compound & system & method & thermopower at 600 K for a doping level of 1e+18 cm⁻³ [uV/K] & thermopower at 600 K for a doping level of 1e+19 cm⁻³ [uV/K] & thermopower at 600 K for a doping level of 1e+20 cm⁻³ [uV/K] & thermopower at 600 K for a doping level of 1e+21 cm⁻³ [uV/K] \\
\hline
defect chalcopyrite zinc indium telluride & electrons & HSE06 + spin-orbit coupling & -440 & -269 & -160 & -79 \\